First-principles data

BaSr2ZrTi2O9 (space group P-3m1) by MACE-MPA-0+D3(BJ) (machine-learned potential) (remark: doubtful: the cell and its end members may not have kept one structure) → excess enthalpy over a mechanical mixture of P-3m1 Ba3ZrTi2O9 and P-3m1 Sr3ZrTi2O9 5.122 meV/atom